Computed values

Q: What does r2SCAN+rVV10 give for CsSrPSe4 [No. 11]?
A: The Sr quadrupolar coupling magnitude is 24.4 MHz, the highest nuclear quadrupole resonance frequency of strontium is 3.94 MHz, the Vzz at the P nucleus is 0.55 ×10²¹ V/m² and the asymmetry parameter of the electric field gradient at P is 0.04.

Q: What does DFT-r2SCAN give for Ta2Rh2GaSb [No. 122]?
A: The mean Bader basin volume V_Bader of Ta is 15.6 Å3, the mean Bader basin volume V_Bader of Rh is 20.8 Å3, the mean Bader basin volume V_Bader of Ga is 16.1 Å3 and the mean Bader basin volume V_Bader of Sb is 22.1 Å3.